{"formula": "rhombohedral RbScSe2", "sg": "#160", "xc": "PBEsol0", "calculated bandgap [eV]": 3.10}